First-principles data

Y3PdNiCuIn3 [P-6] by DFT (PBEsol) => lowest optical phonon frequency at Γ (imaginary shown as negative) 88.97 cm⁻¹
PdCoO2 delafossite by DFT (PBEsol) => cell volume per atom 10 Å^3/atom